Crystal; Symmetry; Case; Theory; Remark; Result
Co2CuAs2O8(001) slab; P-1; 18.7 Å film; r2SCAN meta-GGA; -; specific surface energy 0.47 J/m^2
La5Ag4Zn; P4/mmm; -; HSE06 hybrid DFT; -; theoretical bandgap energy 0.00 eV
ZrAsS; Immm; (100) surface, 7.2 Å film; r2SCAN meta-GGA; -; electronic density of states near the Fermi level (within about 0.2 eV) 0.240 states/eV per atom
ordered V3Sn0.5Ge0.5; Pm-3; neutral germanium vacancy (Vac_{Ge}), 32-atom cell; r2SCAN meta-GGA; -; "average outward breathing displacement of the defect's nearest neighbours 0.046 Å; maximum displacement of a host atom from its unrelaxed position 0.079 Å"
NbMoS3Se; Pm; sheet, 4 layers; r2SCAN meta-GGA; doubtful; E_vac − EF 6.01 eV
SnPbTe2; Amm2; substitutional antimony on the tin site (SbSn), 1 in 6; optB88-vdW; doubtful; substitution energy E_sub 0.80 eV
GaIn5P2Sb4; Pmm2; substitutional tin on the indium site (SnIn) (site 4 of 5), 1 in 10; r2SCAN meta-GGA; -; "lattice parameter along the a axis 4.459 Å; unit cell dimension b 4.448 Å; lattice constant c 18.83 Å; mean distance between the dopant and its 4 nearest neighbours 2.835 Å; ΔV/V (per-atom volumes) 1.075 %"
Sr3Al3SiGeNbO14; P3; -; r2SCAN meta-GGA; -; V/N 13.0 Å3/atom
In3Pd2; P-3m1; substitutional lead on the indium site (PbIn) (6-fold site), 1 in 18; MS-PBEl; doubtful: it includes the strain energy of another functional's geometry; substitution energy E_sub 0.90 eV
TaOBr2I; C2/m; -; DFT-LDA; doubtful: it includes the strain energy of another functional's geometry; enthalpy of formation -1.84 eV per atom
FeMn2V3; P4/mmm; substitutional nickel on the manganese site (Ni_{Mn}), 1 in 8; optPBE-vdW; doubtful: it includes the strain energy of another functional's geometry; substitution energy E_sub 0.32 eV
Zn3Au2PdZr3; P-62m; neutral interstitial hydrogen (H_{i}), 27-atom cell, from the pure elements; PET-OMAD-S (machine-learned potential); -; E_form -0.10 eV